Calculated properties

r2SCAN meta-GGA gives FeZrS$_{2}$ (Pmma) (remark: not the ground state) a net magnetization of 0.7 μB/atom.
MN15 predicts that thortveitite-type manganese(II) pyrovanadate (-2.4% biaxial strain in the (001) plane, other dimensions held) has a net magnetization of 0.9 μB/atom.
BEEF-vdW predicts that ruthenium triiodide (P-31m) has a net magnetization of 0.2 μB/atom.
r2SCAN+D3(BJ)-ATM gives C$_{12}$H$_{12}$Cl$_{4}$CuN$_{2}$ (P-1) a net magnetization of 0.0 μB/atom.
HSE06 hybrid DFT gives copper(II) niobate (P4$_{2}$/mnm) a net magnetization of 0.1 μB/atom.
r2SCAN meta-GGA gives AgCo$_{2}$ (I4/mmm) (remark: doubtful: it relaxed to a cell whose proportions differ from the given one's by over 8%) a net magnetization of 1.3 μB/atom.
GGA-PBEsol gives NiPd$_{4}$Fe$_{4}$ (I4/mmm) a net magnetization of 1.5 μB/atom.
HSE06 hybrid DFT predicts that Ir$_{3}$Co$_{13}$ (P4/mmm) has a net magnetization of 1.9 μB/atom.
r2SCAN meta-GGA predicts that Zr2Mn6B (Fm-3m) (spins parallel) has a net magnetization of 1.7 μB/atom.
r2SCAN meta-GGA predicts that NbMn$_{2}$Te$_{4}$ (C2/m) has a net magnetization of 1.3 μB/atom.
r2SCAN+rVV10 gives CrGe$_{2}$F$_{6}$ (P-1) a net magnetization of 0.4 μB/atom.
HSE06 hybrid DFT predicts that NiSr$_{3}$As$_{2}$O$_{9}$ (P-3m1) has a net magnetization of 0.1 μB/atom.
DFT-LDA gives AlMn$_{3}$Ta$_{2}$ (P4/mmm) (-3.6% biaxial strain in the (110) plane) a net magnetization of 0.2 μB/atom.
v2-sregTM predicts that NiNbO3 (R-3c) has a net magnetization of 0.2 μB/atom.
WC predicts that Mn3CoPtNi (P4mm) has a net magnetization of 2.2 μB/atom.
r2SCAN meta-GGA gives Co3PtCu2 (Amm2) a net magnetization of 1.0 μB/atom.
DFT-LDA predicts that Co3Ga (Fm-3m) has a net magnetization of 0.9 μB/atom.
N12 predicts that Ni$_{5}$PdFe$_{2}$ (Pbam) has a net magnetization of 1.1 μB/atom.
HSE06 hybrid DFT predicts that Sc2Ni9Ga (P4/mmm) (+1.2% biaxial strain in the (001) plane) (remark: doubtful: the cell isn't fully relaxed) has a net magnetization of 0.3 μB/atom.
r2SCAN meta-GGA predicts that AgAuTi (I4mm) has a net magnetization of 0.2 μB/atom.
r2SCAN meta-GGA predicts that Ga$_{3}$Fe$_{7}$ (C2/m) has a net magnetization of 1.7 μB/atom.
r2SCAN meta-GGA gives Fe4IrNiSi2 (P-4m2) a net magnetization of 1.3 μB/atom.
GGA-PBEsol gives FeCoNi5 (Imm2) a net magnetization of 1.0 μB/atom.
GGA-PBEsol predicts that Nb4W2CoNi (R-3m) (+2% biaxial strain in the (0001) plane) has a net magnetization of 0.1 μB/atom.
PBEsol+SOC gives CuNi$_{9}$Fe$_{2}$ (P4/mmm) a net magnetization of 0.9 μB/atom.
GGA-PBEsol predicts that Pd$_{3}$Pt$_{2}$Fe$_{3}$ (P-4m2) has a net magnetization of 1.3 μB/atom.
r2SCAN meta-GGA gives USb2 (P4/nmm) (+0.5% uniaxial strain along [110]) a net magnetization of 0.0 μB/atom.
BEEF-vdW gives Fe5Co6In (Immm) (-1.6% biaxial strain in the (001) plane) a net magnetization of 1.9 μB/atom.
WC gives Zr2VFe3 (R-3m) (spins up-up-down) a net magnetization of 0.0 μB/atom.
AM05 gives RuCs$_{2}$Cl$_{5}$Br (I4mm) (+0.75% uniaxial strain along [100]) a net magnetization of 0.2 μB/atom.
HISS gives Al$_{2}$Co$_{8}$TaW (P3m1) a net magnetization of 1.1 μB/atom.
r2SCAN+SOC gives Co$_{2}$TaMg (Fm-3m) a net magnetization of 0.3 μB/atom.